Calculated properties

Within HSE06, the (112̄0) surface of Ru₂Ir₂CuAl₃ [R3̄m, #166] (10.5 Å film) is found to have an electronic DOS in a window of about ±0.2 eV centered on the Fermi energy of 0.459 states/eV per atom.

A neutral Ba vacancy (8-fold site) in Ba2SiS4 [P21/m] (28-atom cell, from the pure elements) was studied in r2SCAN, where its ΔE_f equals 7.96 eV.

A (100) film of Y4Ru3Ni (about 7 Å thick ({110} on the underlying cubic axes), with Pt for the outermost Ni) was studied in rev-vdW-DF2, where its electron work function equals 4.08 eV.

Within MS2, HgTlInPbBr₄ [Cm, #8] (remark: doubtful: it includes the strain energy of another functional's geometry) is found to have an E_form of -0.71 eV per atom.

The (100) surface of La₃Cu [Pnma, #62] (10.5 Å film) was studied in MACE-MPA-0 (machine-learned potential), where its surface energy equals 0.73 J m⁻².

Within r2SCAN, the (010) surface of GaAlN₂ [Pna2₁, #33] (6.3 Å film) is found to have a CBM depth below vacuum of 3.29 eV.

Within rev-vdW-DF2, an Al substitutional on Pt (Al_Pt) (next to 6 S) in Sn₂Pt₂S₅Se₃ [P3m1, #156] (1 in 6) is found to have a ΔE_sub of -1.51 eV.

The (010) surface of NdH2O2Cl [P21/m] (3.8 Å film) was studied in PBEsol, where its CBM depth below vacuum equals 4.03 eV.

Cs₂AgCuBrCl₅ [Fmm2, #42] was studied in SevenNet-l3i5 (machine-learned potential), where its E_form equals -1.14 eV per atom.

Within MACE-MPA-0 (machine-learned potential), an Al substitutional on Zn (Al_Zn) in Y₅AgZn₂ [Fmmm, #69] (1 in 8) is found to have a ΔE_sub of -0.16 eV.

The (010) surface of La₅Ag₄ [C2/m, #12] (6.0 Å film) was studied in vdW-DF-cx, where its electron work function equals 2.38 eV.

A Ru substitutional on Ta (Ru_Ta) in Na₃TaS₄ [I4̄2m, #121] (1 in 5) was studied in BEEF-vdW (remark: doubtful: it includes the strain energy of another functional's geometry), where its ΔE_sub equals 4.32 eV.

Sr₄NiPd₃Se₈ [C2/m, #12] was studied in r2SCAN, where its mean atomic volume equals 25.8 Å³/atom.

ZnN₂H₄Te [P2₁, #4] was studied in DSH, where its calculated largest energy gap near the Fermi level equals 3.974 eV and its calculated gap between the highest occupied and lowest unoccupied levels equals 3.974 eV.

LiYCu₂P₂ [P3̄m1, #164] was studied in HSE06, where its calculated electronic band gap equals 0.00 eV.

A Sn substitutional on Mg (Sn_Mg) (next to 3 Mg, 1 Pd and 3 Rh) in Mg₆Rh₂Pd [P3̄m1, #164] (1 in 24) was studied in MN15-L, where its electronic DOS in a window of about ±0.4 eV centered on the Fermi energy equals 0.350 states/eV per atom.